PBE+D3(BJ) run on ordered Hf0.2Ti0.8Se2 [P-3m1], under an applied pressure of 3 GPa finished: change in volume = -5.756 %
r²SCAN run on W4N3 [I4/mmm], under an applied pressure of 8 GPa finished: change in volume = -2.144 %
PBE run on Te2MoO9 [P4/mmm], under an applied pressure of 5 GPa finished: change in volume = -2.803 %
PBE run on Co2PI [P-6m2], under an applied pressure of 15 GPa finished: change in volume = -10.55 %
PBE run on K4NaCl5 [I4/m], at 8 GPa finished: change in volume = -22.23 %
PBE run on Sm2TiAlO6 [P4/mmm], under an applied pressure of 3 GPa finished: change in volume = -1.593 %
PBEsol run on InAl3N4 [P3m1], at 2 GPa finished: change in volume = -1.085 %
PBEsol run on GaBP2 [P-4m2], at 5 GPa finished: change in volume = -3.819 %
PBE run on ordered Ta1.5Nb0.5S5 [P4mm], under an applied pressure of 2 GPa finished: change in volume = -3.772 %
PBEsol run on CoRhAs [P-62m], at 6 GPa finished: change in volume = -2.718 %
r²SCAN run on NbTaCSi [R3m], under an applied pressure of 5 GPa finished: change in volume = -2.335 %
r²SCAN run on TlBiS2 [R-3m], at 1.5 GPa finished: change in volume = -3.016 %